Calculated properties

AgNa2PO4 (I-42m, no. 121) by MACE-MPA-0 (machine-learned potential) => C44 22.77 GPa, Voigt-Reuss-Hill Poisson ratio ν_VRH 0.365, polycrystalline longitudinal sound velocity 4.784 km s⁻¹, transverse sound velocity v_t of the polycrystalline aggregate 2.208 km s⁻¹, Debye temperature Θ_D from the average sound velocity 305.7 K
BaBi2O4 (C2/m), +2.4% biaxial strain in the (100) plane, other dimensions held by RS-DDH => calculated band-gap energy 4.32 eV
AuKRbP (P2_1/m, no. 11) by BEEF-vdW => conduction-band effective mass 0.41 m₀
Pb3SrS4 (Pm-3m, no. 221) by PET-OMAD-S (machine-learned potential) => transverse sound velocity v_t of the polycrystalline aggregate 2.014 km s⁻¹, Debye temperature Θ_D from the average sound velocity 225.7 K
AlCuMg2 (Amm2, no. 38) by DFT-HSE06 => calculated band-gap energy 0.00 eV
GaHf4PC2 (P-6m2, no. 187) by PET-MAD-S 1.6 (machine-learned potential) => lowest q = 0 optical phonon frequency ν_opt (minus sign if imaginary) 69.86 cm^-1
Na2CsF3 (Immm, no. 71) by DFT-r2SCAN => a-axis length 3.963 Å, unit cell dimension b 4.530 Å, cell parameter along the c axis 11.55 Å, D_calc 3.779 g/cc, average distance from each atom to its closest neighbor 2.360 Å, average distance d_avg from Na to the 5 nearest atoms 2.256 Å
AlNaS2 (C2, no. 5) by DFT-r2SCAN => E_form -1.37 eV per atom
InY3 (P4/mmm, no. 123) by DFT (LDA) => calculated band-gap energy 0.00 eV
CsRb2SbF6 (R3) by revTPSS => calculated band-gap energy 4.59 eV
AgCaPO4 (I-4, no. 82) by DFT-r2SCAN => lowest q = 0 optical phonon frequency ν_opt (minus sign if imaginary) 68.89 cm^-1, direction-averaged optical dielectric constant 2.644, direction-averaged n(0) 1.626, linear birefringence (e-ray index minus o-ray index) -0.015
Ni2Rh3Ti3B (P-62m, no. 189) by DFT-r2SCAN => V/N 12.6 Å³/atom